Simulation summary

Q: What does PBEsol give for orthorhombic Sr2Ag2SeTeF2 [Cmm2, #35]?
A: The longitudinal speed of sound in a polycrystal is 3.757 km/s, the transverse speed of sound in a polycrystal is 1.991 km/s and the elastic Debye temperature is 241.5 K.

Task: estimate the r2SCAN result for trigonal Ta5Nb [P-3m1, #164].
Answer: volume 18.1 Å³/atom

Task: estimate the r2SCAN result for cubic ScPtCuSn [F-43m, #216].
Answer: volume 17.0 Å³/atom

Task: estimate the LDA result for Sn2BiNbO6 [R3] (+4.5% uniaxial strain along [11-20]) (remark: doubtful).
Answer: mean electron effective mass 1.20 m_e

Task: estimate the HSE06 result for tetragonal GaAl4As2Sb3 [I-4m2, #119].
Answer: lattice constant a 4.224 Å, lattice constant c 29.87 Å, density 4.317 g/cm³, mean distance to the nearest neighbour 2.574 Å, shortest distance from As to its first shell of neighbours 2.505 Å and longest distance from As to its first shell of neighbours 2.515 Å

Q: What does PET-OMat-S (machine-learned potential) give for triclinic Au4TeSeS6 [P1, #1] (remark: doubtful: it relaxed to a cell whose proportions differ from the given one's by over 8%)?
A: The lowest optical phonon at the zone centre (negative if imaginary) is 35.09 cm⁻¹.

Q: What does r2SCAN give for orthorhombic CaRhIn [Pnma, #62]?
A: The bulk modulus is 77 GPa.

Q: What does HSE06+D3(BJ) give for Hf3S2Se2Te2 [P3m1] (+1.8% shear strain between [1-100] and [0001])?
A: The calculated band gap is 0.00 eV.